- Bi2SnZn (I-42d), (110)-oriented surface, 9.1 Å thick layer: DFT (PBEsol) work function 4.3 eV
- Au3Zr2Mg, (101) slab, approximately 12 Å in thickness, {301}-oriented in the parent tetragonal frame, mercury in place of the outermost gold: vdW-DF-C09 work function 3.2 eV